Simulation summary

According to r²SCAN, Re on Si's site in alpha-quartz SiO2 [P3221] has a nearest-neighbour Re–O distance, charge state +2 of 1.78 Å, an off-center displacement of Re (charge state +2) of 0.02 Å, a nearest-neighbour Re–O distance, charge state +1 of 1.85 Å, an off-center displacement of Re (charge state +1) of 0.05 Å, a nearest-neighbour Re–O distance, charge state 0 of 1.87 Å and an off-center displacement of Re (charge state 0) of 0.07 Å.